First-principles data

* Ba4Ga4SnSe12 (P-421c): HSE06 energy of formation -1.35 eV per atom
* TlSe-type TlS: revPBE+D3 energy of formation -0.27 eV per atom [expt.: formation enthalpy -52.72 kJ/mol (298 K)]
* InNaSe2 (R-3m): revTPSS energy of formation -0.87 eV per atom
* tetragonal CsO2 (I4/mmm): optB88-vdW energy of formation -1.08 eV per atom [expt.: formation enthalpy -289.5 kJ/mol (single crystal, 298 K)]
* cubic Hf3N4: r²SCAN energy of formation -1.82 eV per atom
* defect chalcopyrite In2CdTe4: r²SCAN+rVV10, corrected for spin-orbit coupling energy of formation -0.47 eV per atom
* Cs4Ge(P2Se6)2 (Pca21): vdW-DF-cx energy of formation -0.57 eV per atom
* Nb2C (Pnma): revTPSS energy of formation -0.58 eV per atom [expt.: Nb2C (phase not stated): formation enthalpy -190 kJ/mol (298 K)]
* Hg3Se2Br2 (C2/m): r²SCANh energy of formation -0.49 eV per atom
* orthorhombic BaBr2 (Pnma): rev-vdW-DF2 energy of formation -2.32 eV per atom [expt.: formation enthalpy -757.3 kJ/mol (298 K)]
* Ni4B3 (Pnma): PBE+D3 energy of formation -0.32 eV per atom [expt.: formation enthalpy -179.1 kJ/mol (orthorhombic, 298 K)]
* ScCl3 (R-3): B3LYP (remark: it relaxed far from the starting structure) energy of formation -2.40 eV per atom [expt.: formation enthalpy -215 kcal/mol, or -2.331 eV/atom (BiI3 type, 298 K)]
* cubic perovskite CaCsCl3 (Pm-3m): SCAN energy of formation -2.64 eV per atom
* MnCu6La4S10 (P-1): HSE06+D3 (remark: D3 may have made this false) energy of formation -1.50 eV per atom
* CdI2-type CoBr2: rVV10 energy of formation -0.31 eV per atom [expt.: formation enthalpy -232.2 kJ/mol]
* Tl4PbTe3 (I4/mcm): B3LYP energy of formation -0.42 eV per atom